With learned potential, on a structure that it relaxed and DFT didn't, we obtain for the (31-2) surface of Ni2Cu5Zn4 (space group C2/m) a CO adsorption energy from a machine learning potential (structure relaxed with that potential, not DFT) of -1.30 eV.